Crystal	Symmetry	Theory	Remark	Structural energy difference relative to the P-4m2 form [meV per atom]
ordered Ga0.5Al0.5Sb	R3m	DFT (LDA)	-	-2.26
CuPt-type In0.5Ga0.5P	-	LDA (VWN)	doubtful: it includes the strain energy of another functional's geometry	12.19
chalcopyrite silver aluminum selenide	I-42d	DFT-PBEsol	-	-33.38
MgCdS2	P3m1	MACE-MPA-0 (machine-learned potential)	-	-0.41
ordered Hf0.5Zr0.5O2	P21/c	DFT-PBEsol	-	29.40
ordered Ga0.5Al0.5P	R3m	WC	doubtful: it includes the strain energy of another functional's geometry	-1.15
BeZnTe2	Pmc21	rev-vdW-DF2	doubtful: it includes the strain energy of another functional's geometry	-0.12